Computed values

PBEsol+DMFT predicts that MoV2SrO8 (space group C2/m, #12) has a theoretical band gap of 0.00 eV.